At the HSE06 level, the (100) surface of CrB-type zirconium monosilicide (11.2 Å thick layer) shows a work function of 3.94 eV.